Computed values

Lu2Pt2O7 (Fd-3m), -3.6% biaxial strain in the (111) plane; revPBE0; calculated band gap: 3.95 eV
Cr<sub>5</sub>Ni<sub>3</sub> (Cmmm); r²SCAN; lowest optical phonon at the zone centre (negative if imaginary): 139.4 cm⁻¹
C<sub>4</sub>N<sub>5</sub>S<sub>3</sub> (P-1), +2% uniaxial strain along [010], other dimensions held; r2SCAN+D4; calculated band gap: 0.00 eV
γ-TiAl (P4/mmm), +4.5% shear strain between [110] and [001]; LAK; density of states within about 0.2 eV of the Fermi level: 0.768 states/eV per atom; mean Fermi velocity: 4.191 10⁵ m/s; energy relative to the unstrained cell: 13.46 meV/atom; shear stress: 5.840 GPa
ordered LaPd<sub>2</sub>Ga<sub>0.5</sub>Al<sub>1.5</sub> (P-4m2), -3.6% uniaxial strain along [001]; PET-OMAD-S (machine-learned potential); volume: 19.2 Å³ per atom
ZrCu2Sn (P63/mmc); LAK; volume: 17.6 Å³ per atom
FeS (P-6m2); GGA-PBEsol (remark: not the ground state); calculated band gap: 0.00 eV [lab value: FeS (phase not stated): band gap 0.1 eV]
ordered Rb<sub>0.5</sub>K<sub>0.5</sub>HSO<sub>3</sub> (P1), -3% uniaxial strain along [001]; r²SCAN (remark: doubtful); hole mass (harmonic mean over directions): 4.468 m_e
ZrNi<sub>4</sub>Zn<sub>2</sub>Ge (P4/mmm); HSE; lowest optical phonon at the zone centre (negative if imaginary): 58.81 cm⁻¹
Pt2Ge (P63/mmc); r²SCAN; density of states within about 0.2 eV of the Fermi level: 0.442 states/eV per atom
AgGaO2 (Pna21), +1% biaxial strain in the (100) plane; TM (remark: doubtful: the gap is so narrow that the bands may be inverted); hole mass (harmonic mean over directions): 4.662 m_e
C2H12N12O4 (C2/c), at 2 GPa; r2SCAN+D4; mean electron mass: 7.01 electron masses
La5As4Sb (I4/mmm); HSE (remark: doubtful: it includes the strain energy of another functional's geometry); energy of formation: -1.75 eV per atom
ordered Hf<sub>0.5</sub>Zr<sub>1.5</sub>ZnAl<sub>3</sub> (R3m); PET-OMat-S (machine-learned potential); elastic constant C44: 88.06 GPa; Poisson's ratio (Hill average): 0.183; longitudinal speed of sound in a polycrystal: 6.269 km/s; transverse speed of sound in a polycrystal: 3.903 km/s; elastic Debye temperature: 494.6 K
Nb<sub>3</sub>TiN<sub>3</sub> (Immm); SevenNet-l3i5 (machine-learned potential) (remark: without LO-TO splitting); top optical phonon: 533 cm⁻¹
scheelite-type YVO<sub>4</sub> (I4<sub>1</sub>/a), +1.2% biaxial strain in the (100) plane; OFR2; hole mass (harmonic mean over directions): 2.242 m_e
W<sub>2</sub>MoCo<sub>2</sub>Ni<sub>7</sub> (C2/m); EAM (force field); volume: 12.0 Å³ per atom
La<sub>2</sub>BiAs (P4/mmm); GGA-PBEsol; density of states within about 0.2 eV of the Fermi level: 0.116 states/eV per atom; shear modulus (Hill average): 34.49 GPa; Young's modulus (Hill average): 87.01 GPa; elastic constant C11: 104.5 GPa; elastic constant C12: 60.92 GPa; elastic constant C13: 16.55 GPa
Pb3SrTa2S9 (P-3m1); r²SCAN; mean electron mass: 0.33 electron masses
cubic Y2O3 (Ia-3); r²SCAN; density: 5.021 g/cm³; mean distance to the nearest neighbour: 2.251 Å; lattice constant a: 10.61 Å; mean distance from the Y site to its 6 nearest neighbours: 2.285 Å [lab value: density 5.03 g/cm³ (cubic, X-ray density), a = 10.6 Å]
Mg2AgGaTe3Se (Cm); r2SCAN+D3(BJ); calculated band gap: 1.75 eV
CuO<sub>2</sub> (R-3m); rev-vdW-DF2 (remark: without LO-TO splitting); top optical phonon: 475 cm⁻¹
SrMg<sub>3</sub>Ge<sub>8</sub>O<sub>20</sub> (Pm); r²SCAN; calculated smallest direct gap: 3.463 eV
Ir<sub>7</sub>Sn (Fm-3m), +2.4% uniaxial strain along [110]; GFN1-xTB (tight binding); energy relative to the unstrained cell: 8.463 meV/atom; uniaxial stress, positive in tension: 6.905 GPa